Simulation summary

We ran r2SCAN on InCu₂Ba (space group No. 194) and found that its unscreened Drude plasma energy is 4.77 eV, its minimum unscreened ħω_p over polarizations is 2.20 eV, its ħω of the lowest plasmon is 2.88 eV, its spectral width of the transmission window above the plasmon is 0.00 eV, its plasmonic quality factor −ε_1/ε_2 at 633 nm is 0.62 and its absorptance averaged over the solar spectrum in the opaque limit is 40 %.
We ran r2SCAN+rVV10 on 1T-MnSe₂ (space group No. 164) and found that its ρλ along the worst axis is 32.9 ×10⁻¹⁶ Ω m² and its spin polarization P of the electric current is 81 %.
We ran r2SCAN on PdRhB (space group No. 43) and found that its DOS at the Fermi level is 0.42 per eV per atom.
We ran r2SCAN on Al₆Mo (space group No. 63) and found that its volume-normalised absorption cross-section of a small spherical particle in water over 400–700 nm is 7.0 μm²/μm³ and its volume-normalised absorption cross-section of a small spherical particle in water over 700–1350 nm is 3.9 μm²/μm³.
We ran r2SCAN on NpLaNa₂O₆ (space group No. 14) and found that its average Bader charge of Na is 0.89 e, its average Bader charge of La is 2.19 e, its average Bader charge of Np is 2.92 e and its average Bader charge of O is -1.15 e.
We ran r2SCAN+rVV10 on GeCPH₆Cl₃ (space group No. 1) and found that its effective mass of electrons at an angle of 11° to the crystallographic b axis is 0.39 m0, its m_e* at 12° from the ab-plane normal is 1.1 m0 and its electron effective mass m* along a direction tilted 3° from the reciprocal axis a* is 2.2 m0.
We ran r2SCAN on Pt₃Mg₅ (space group No. 12) and found that its reflectivity (450 nm) is 54 %, its reflectivity (550 nm) is 56 %, its reflectivity (633 nm) is 66 % and its reflectivity (650 nm) is 68 %.
We ran r2SCAN+rVV10 on Tm₂Rb₃SbTe₆ (space group No. 12) and found that its V/N is 36.2 Å³/atom.